DFT results

## Mn4FePtNi4 (P4/m), (110) surface, 14.1 Å film
PET-OMat-S (machine-learned potential) results
surface energy per unit area: 1.90 J m-2

## TiWCr2N2 (P4mm), (110) surface, 6.2 Å film
r2SCAN results
surface energy per unit area: 2.25 J m-2

## HfTiCu (P4/mmm), (101) surface, 11.7 Å film
PET-MAD-S 1.6 (machine-learned potential) results
surface energy per unit area: 2.40 J m-2

## zinc-blende CdTe (F-43m), Ni substituting for Cd, 1 in 16
vdW-DF-C09 results
cell spin magnetic moment: 2 μB
largest on-site spin moment: 1.110 μB

## monoclinic HfTa₂Sn (P2₁/m, no. 11)
BLYP results
computed bandgap: 0.00 eV

## Sc4ZnS2 (P21/m), N substituting for S, 1 in 8
r2SCAN results
ΔE_sub: 0.35 eV

## Ni5AlSe2 (I4/mmm)
r²SCAN+rVV10 results
E_form: -0.42 eV/atom

## tetragonal Ti₂VFe (P4/mmm, no. 123)
SevenNet-l3i5 (machine-learned potential) results
minimum optical phonon frequency ω_min at the Γ point (imaginary modes negative): 143.6 cm⁻¹

## orthorhombic Ta₅Al₃ (Fmmm, no. 69), scandium dopant on a tantalum site (14-fold site), 1 of 20 replaced
PBEsol results
ΔE_sub: 0.33 eV

## monoclinic Zr₂RhNi₆(001) slab (C2/m, no. 12), 12.0 Å thick
LDA results
remark: doubtful: it includes the strain energy of another functional's geometry
surface energy per unit area: 2.77 J m-2

## VRh (P4/mmm), (110) surface, 15.3 Å film
r2SCAN results
workfunction: 4.60 eV

## hexagonal Sc₄C₂SbTe (P-6m2, no. 187)
MS2 results
DOS near EF (about ±0.4 eV): 0.313 states/eV per atom